Calculated properties

Task: estimate the DFT-r2SCAN result for Mg2ZnO3 (Cmmm).
Answer: energy of formation -2.50 eV/atom